- a free-standing (011) film of 8 cation layers cut from polar orthorhombic (Pca21) Hf0.5Zr0.5O2, polar axis c, Hf and Zr in alternate planes, 1×2 cell, with 1 × (O²⁻ added on the positive face and O²⁻ taken off on the negative face) per 75 Å² cell: r2SCAN+rVV10 (remark: not checked against measurements) surface energy γ (mean of both faces) 1.89 J m⁻², energy difference E − Em (m: bulk monoclinic P21/c phase) 592.5 meV per cation, bulk energy difference ΔE, parent phase minus monoclinic (P21/c) phase 38.7 meV per cation, vacuum-level shift on going from the negatively to the positively polarised face -0.18 eV
- slab model of the monoclinic HfO2 (010) surface (P21/c, free-standing, 6 cation layers), pristine surfaces, ε_biaxial = -3%: r2SCAN+rVV10 (remark: not checked against measurements) surface energy γ (mean of both faces, relative to the equally strained crystal) 1.83 J m⁻², ΔE vs. unstrained bulk m-phase (P21/c) 527.1 meV per cation, energy of the corresponding bulk at the same strain with respect to unstrained monoclinic (P21/c) bulk 54.0 meV per cation, absolute electrostatic potential energy difference between the vacuum regions on either side of the slab 0.00 eV
- polar o-phase (Pca21) ZrO2 (010) film with 6 layers of metal ions and vacuum on both sides, polar axis ∥ c, double-sided HF adsorption at 1 per 27 Å² per face: PBEsol on r2SCAN+rVV10 geometries (remark: not checked against measurements) surface energy γ (mean of both faces, relative to the crystal and free HF at 0 K) 0.42 J m⁻², E_form from bulk monoclinic P21/c and free molecular HF at 0 K 170.6 meV per cation, bulk energy difference ΔE, parent phase minus monoclinic (P21/c) phase 52.3 meV per cation, reaction energy per HF taken up by the bare film (negative if exothermic) -2.150 eV